Calculated properties

| formula | symmetry | case | theory | remark | result |
|---|---|---|---|---|---|
| α-aluminium oxide | - | Mg(Al)–La(Al), lowest-energy configuration for each charge state | DD-r2SCAN | not checked against measurements | min eig(Pij), elastic dipole tensor, q = -1, EF − E_VBM = 0 (positive for expansion) 19.1 eV; intermediate principal double-force moment of the defect (elastic dipole, positive = expansive), charge -1, Fermi level at the top of the valence band 46.8 eV; largest elastic dipole eigenvalue at charge -1, Fermi energy at the valence-band maximum (positive if the lattice expands) 49.2 eV |
| alpha-titanium | - | Rh(Ti) defect | r²SCAN | the same calculation in PBEsol missed its lab check | minimum principal component of the elastic dipole tensor (positive = expansive) -5.4 eV; middle principal value of the elastic dipole tensor Pij (positive = expands the crystal) -3.9 eV; highest principal component of the elastic dipole tensor, P_max (positive for expansion of the host) -3.9 eV |
| rutile stannic oxide | #136 | Ag(i) defect, at the lowest point of the migration energy curve | HSE | not checked against measurements | min eig(Pij), elastic dipole tensor, q = +1, EF − E_VBM = 0 (positive for expansion) 12.4 eV; intermediate principal double-force moment of the defect (elastic dipole, positive = expansive), charge +1, Fermi level at the top of the valence band 18.1 eV; largest elastic dipole eigenvalue at charge +1, Fermi energy at the valence-band maximum (positive if the lattice expands) 18.1 eV |
| ferroelectric orthorhombic hafnium dioxide | - | Y(Hf)–La(Hf), lowest-energy configuration for each charge state | DD-r2SCAN | the pair may not be bound; not checked against measurements | min eig(Pij), elastic dipole tensor, q = -2, EF − E_VBM = 0 (positive for expansion) 26.3 eV; intermediate principal double-force moment of the defect (elastic dipole, positive = expansive), charge -2, Fermi level at the top of the valence band 31.3 eV; largest elastic dipole eigenvalue at charge -2, Fermi energy at the valence-band maximum (positive if the lattice expands) 42.6 eV |
| cubic diamond (carbon) | - | V(C)–Be(C), lowest-energy configuration for each charge state | HSE | - | min eig(Pij), elastic dipole tensor, q = -1, EF − E_VBM = 0 (positive for expansion) -15.8 eV; intermediate principal double-force moment of the defect (elastic dipole, positive = expansive), charge -1, Fermi level at the top of the valence band 6.1 eV; largest elastic dipole eigenvalue at charge -1, Fermi energy at the valence-band maximum (positive if the lattice expands) 16.7 eV |
| monoclinic zirconium oxide | #14 | Cl(O)–Al(Zr), lowest-energy configuration for each charge state | r²SCAN | not checked against measurements | lowest eigenvalue of the elastic dipole tensor in charge state 0 (positive for lattice expansion) -5.2 eV; intermediate eigenvalue of the elastic dipole tensor in charge state 0 (positive for lattice expansion) 6.4 eV; elastic dipole tensor, max. principal value (q = 0, > 0 for expansion) 14.0 eV |
| c-boron nitride | - | V(B)–Sc(B), at the lowest point of the migration energy curve | HSE | not checked against measurements | min eig(Pij), elastic dipole tensor, q = -3, EF − E_VBM = 0 (positive for expansion) 20.3 eV; intermediate principal double-force moment of the defect (elastic dipole, positive = expansive), charge -3, Fermi level at the top of the valence band 45.1 eV; largest elastic dipole eigenvalue at charge -3, Fermi energy at the valence-band maximum (positive if the lattice expands) 54.5 eV |
| alpha-quartz silicon dioxide | #154 | Mg(Si)–C(O), lowest-energy configuration for each charge state | HSE | depends on the cell's size; the supercell may bias an open shell's anisotropy; not checked against measurements | min eig(Pij), elastic dipole tensor, q = +1, EF − E_VBM = 0 (positive for expansion) -24.5 eV; intermediate principal double-force moment of the defect (elastic dipole, positive = expansive), charge +1, Fermi level at the top of the valence band -15.0 eV; largest elastic dipole eigenvalue at charge +1, Fermi energy at the valence-band maximum (positive if the lattice expands) 13.0 eV |
| CaF2 | Fm-3m | interstitial O, in the lowest form on its migration path | GGA-PBEsol | a rival form or path lies close; not checked against measurements | lowest eigenvalue of the elastic dipole tensor in charge state 0 (positive for lattice expansion) 3.2 eV; intermediate eigenvalue of the elastic dipole tensor in charge state 0 (positive for lattice expansion) 5.6 eV; elastic dipole tensor, max. principal value (q = 0, > 0 for expansion) 5.6 eV |
| magnesia | #225 | F(O)–Al(Mg), lowest-energy configuration for each charge state | DD-r2SCAN | the pair may not be bound; not checked against measurements | min eig(Pij), elastic dipole tensor, q = +2, EF − E_VBM = 0 (positive for expansion) 0.1 eV; intermediate principal double-force moment of the defect (elastic dipole, positive = expansive), charge +2, Fermi level at the top of the valence band 0.1 eV; largest elastic dipole eigenvalue at charge +2, Fermi energy at the valence-band maximum (positive if the lattice expands) 2.2 eV |
| 4H-carborundum | #186 | Mg(Si)–C(Si), lowest-energy configuration for each charge state | r²SCAN | the spin is unsure; not checked against measurements | lowest eigenvalue of the elastic dipole tensor in charge state 0 (positive for lattice expansion) -4.5 eV; intermediate eigenvalue of the elastic dipole tensor in charge state 0 (positive for lattice expansion) -0.1 eV; elastic dipole tensor, max. principal value (q = 0, > 0 for expansion) 15.9 eV |
| tantalum metal | #229 | V(Ta)–Zr(Ta), at the lowest point of the migration energy curve | r²SCAN | the same calculation in PBEsol missed its lab check | minimum principal component of the elastic dipole tensor (positive = expansive) -9.1 eV; middle principal value of the elastic dipole tensor Pij (positive = expands the crystal) -3.7 eV; highest principal component of the elastic dipole tensor, P_max (positive for expansion of the host) -3.7 eV |
| wurtzite aluminium nitride | - | Zr(Al)–Ge(Al), lowest-energy configuration for each charge state | HSE | not checked against measurements | lowest eigenvalue of the elastic dipole tensor in charge state 0 (positive for lattice expansion) 11.8 eV; intermediate eigenvalue of the elastic dipole tensor in charge state 0 (positive for lattice expansion) 19.9 eV; elastic dipole tensor, max. principal value (q = 0, > 0 for expansion) 27.2 eV |
| CuAu-I ordered In0.5Ga0.5As | - | Pd(Ga) defect, ordered alloy, ground-state structure in each charge state | DD-r2SCAN | the spin is unsure; not checked against measurements | lowest eigenvalue of the elastic dipole tensor in charge state 0 (positive for lattice expansion) -5.9 eV; intermediate eigenvalue of the elastic dipole tensor in charge state 0 (positive for lattice expansion) -2.2 eV; elastic dipole tensor, max. principal value (q = 0, > 0 for expansion) 4.8 eV |
| cubic Y2O3 | Ia-3 | interstitial Cl, in the lowest form on its migration path | r²SCAN | a rival form or path lies close; not checked against measurements | min eig(Pij), elastic dipole tensor, q = +1, EF − E_VBM = 0 (positive for expansion) 14.2 eV; intermediate principal double-force moment of the defect (elastic dipole, positive = expansive), charge +1, Fermi level at the top of the valence band 18.2 eV; largest elastic dipole eigenvalue at charge +1, Fermi energy at the valence-band maximum (positive if the lattice expands) 21.6 eV |
| anatase titania | - | Ru(i) defect, at the lowest point of the migration energy curve | HSE | a rival form or path lies close; the supercell may bias an open shell's anisotropy; not checked against measurements | min eig(Pij), elastic dipole tensor, q = +4, EF − E_VBM = 0 (positive for expansion) 18.1 eV; intermediate principal double-force moment of the defect (elastic dipole, positive = expansive), charge +4, Fermi level at the top of the valence band 26.0 eV; largest elastic dipole eigenvalue at charge +4, Fermi energy at the valence-band maximum (positive if the lattice expands) 30.5 eV |
| rutile germanium oxide | - | Si(Ge)–Al(Ge), lowest-energy configuration for each charge state | HSEsol | not checked against measurements | min eig(Pij), elastic dipole tensor, q = -1, EF − E_VBM = 0 (positive for expansion) -10.9 eV; intermediate principal double-force moment of the defect (elastic dipole, positive = expansive), charge -1, Fermi level at the top of the valence band -8.1 eV; largest elastic dipole eigenvalue at charge -1, Fermi energy at the valence-band maximum (positive if the lattice expands) -5.3 eV |
| ordered Hf0.5Zr0.5O2 | #7 | W(Hf)–Sc(Hf), ordered alloy, ground-state structure in each charge state | HSE | the supercell may bias an open shell's anisotropy; not checked against measurements | min eig(Pij), elastic dipole tensor, q = -1, EF − E_VBM = 0 (positive for expansion) -5.1 eV; intermediate principal double-force moment of the defect (elastic dipole, positive = expansive), charge -1, Fermi level at the top of the valence band -1.6 eV; largest elastic dipole eigenvalue at charge -1, Fermi energy at the valence-band maximum (positive if the lattice expands) -0.6 eV |
| gold | #225 | V(Au)–Nb(Au), at the lowest point of the migration energy curve | GGA-PBEsol | this method missed its lab check | minimum principal component of the elastic dipole tensor (positive = expansive) -7.3 eV; middle principal value of the elastic dipole tensor Pij (positive = expands the crystal) -7.1 eV; highest principal component of the elastic dipole tensor, P_max (positive for expansion of the host) -7.1 eV |
| bixbyite indium sesquioxide | - | Ti(In)–C(O), lowest-energy configuration for each charge state | DD-r2SCAN | the supercell may bias an open shell's anisotropy; not checked against measurements | min eig(Pij), elastic dipole tensor, q = +2, EF − E_VBM = 0 (positive for expansion) -3.3 eV; intermediate principal double-force moment of the defect (elastic dipole, positive = expansive), charge +2, Fermi level at the top of the valence band -0.7 eV; largest elastic dipole eigenvalue at charge +2, Fermi energy at the valence-band maximum (positive if the lattice expands) 4.9 eV |
| zircon-type hafnium orthosilicate | - | P(Si)–Al(Si), lowest-energy configuration for each charge state | DD-r2SCAN | the supercell may bias an open shell's anisotropy; not checked against measurements | min eig(Pij), elastic dipole tensor, q = +1, EF − E_VBM = 0 (positive for expansion) 1.2 eV; intermediate principal double-force moment of the defect (elastic dipole, positive = expansive), charge +1, Fermi level at the top of the valence band 6.2 eV; largest elastic dipole eigenvalue at charge +1, Fermi energy at the valence-band maximum (positive if the lattice expands) 9.4 eV |
| cuprite (dicopper oxide) | - | V(Cu)–Cl(O), lowest-energy configuration for each charge state | HSE | the supercell may bias an open shell's anisotropy; not checked against measurements | min eig(Pij), elastic dipole tensor, q = -1, EF − E_VBM = 0 (positive for expansion) -4.5 eV; intermediate principal double-force moment of the defect (elastic dipole, positive = expansive), charge -1, Fermi level at the top of the valence band -4.4 eV; largest elastic dipole eigenvalue at charge -1, Fermi energy at the valence-band maximum (positive if the lattice expands) -1.2 eV |
| wurtzite gallium(III) nitride | #186 | Mg(Ga)–Mg(Ga), lowest-energy configuration for each charge state | HSE | not checked against measurements | min eig(Pij), elastic dipole tensor, q = -1, EF − E_VBM = 0 (positive for expansion) 5.0 eV; intermediate principal double-force moment of the defect (elastic dipole, positive = expansive), charge -1, Fermi level at the top of the valence band 9.8 eV; largest elastic dipole eigenvalue at charge -1, Fermi energy at the valence-band maximum (positive if the lattice expands) 10.3 eV |
| 3C-gallium(III) phosphide | - | Hg(Ga) defect, lowest-energy configuration for each charge state | r²SCAN | not checked against measurements | lowest eigenvalue of the elastic dipole tensor in charge state 0 (positive for lattice expansion) 0.2 eV; intermediate eigenvalue of the elastic dipole tensor in charge state 0 (positive for lattice expansion) 6.8 eV; elastic dipole tensor, max. principal value (q = 0, > 0 for expansion) 6.8 eV |